DFT results

crystal, space group, case, functional, remark, result
monoclinic PtSnS₂, "Pc, monoclinic", -, r2SCAN+rVV10, -, volumetric mass density 7.39 g/cm3; decomposition energy (negative if stable) 131 meV atom⁻¹; cohesive energy Ec 4.40 eV per atom
Fe5Si, P-3m1, -, DFT-r2SCAN, -, volumetric mass density 7.42 g/cm3; decomposition energy (negative if stable) 1 meV atom⁻¹; cohesive energy Ec 4.82 eV per atom; total DOS at the Fermi energy 0.64 per eV per atom
hexagonal Fe₃Sb, "P6₃/mmc, hexagonal", (213̄0)-oriented surface, DFT-r2SCAN, perhaps lowered by a distortion, specific surface energy 1.0 J/m^2
tetragonal Ag₂CdSiS₄, "I4̄2m, tetragonal", -, r2SCAN+rVV10, -, net spin moment 0.0 Bohr magnetons per atom
monoclinic ordered BaTa₂Se₁.₅S₂.₅, "Pm, monoclinic", -, "r2SCAN+rVV10, at 300 K with vibrations", -, phonon-corrected volume V at 300 K from the r2SCAN meta-GGA 22.88 A^3/atom
tetragonal NiCoMoS₄, "P4̄2m, tetragonal", -, r2SCAN+rVV10, -, volumetric mass density 4.26 g/cm3; decomposition energy (negative if stable) 313 meV atom⁻¹; cohesive energy Ec 4.43 eV per atom; total DOS at the Fermi energy 0.30 per eV per atom
NbCrGe, P4/nmm, -, DFT-r2SCAN, -, theoretical Eg 0.0 eV
Lu4O5, C2, -, DFT-r2SCAN, -, formation energy per atom -3.5 eV per atom